DFT results

With DFT-r2SCAN, we obtain for NaOsO3 (space group R-3c) a mean sound velocity (Debye average) of 3.65 km/s, a maximum sound velocity over all directions of 6.72 km/s, a minimum sound velocity over all directions of 2.87 km/s, an acoustic impedance Z (polycrystal) of 48.9 MRayl and a κ_min (Cahill, 300 K) of 1.21 W/m·K.